Compound & Case & Method & Remark & Kinetic energy of the transmitted H [eV] & Share of its energy that the transmitted H keeps [%] & Exit angle of the transmitted H (from the normal) [degrees] & Scattering angle of the transmitted H (from its incident direction) [degrees] \\
\hline
HfO2(-111) (monoclinic, fluorinated, 18.3 F/nm²) & one impact of a neutral 25 eV H atom, incident along the normal, on a line that passes 1.14 Å from F 1.0 Å above the top and 1.30 Å from Hf 0.5 Å below the top, slab at 0 K & r²SCAN molecular dynamics & not checked against measurements; the slab is thin for this impact; one trajectory, not a mean & 20.51 & 82.1 & 33 & 33 \\